Calculated properties

r²SCAN-L predicts that orthorhombic lanthanum iron silicide LaFeSi3 (Fmm2) has a volume of 17.0 Å³ per atom.

LDA gives tetragonal lead diselenide (PbSe2) (P4_2/mnm) a lowest optical phonon at the zone centre (negative if imaginary) of -76.99 cm⁻¹.